Calculated properties

Formula & Space group & System & Method & Vacuum work function [eV] \\
\hline
tetragonal LaCu$_2$InGe (lanthanum copper indium germanide) & P4/nmm, No. 129 & (100) surface plane, 8.5 Å film & r2SCAN & 3.94 \\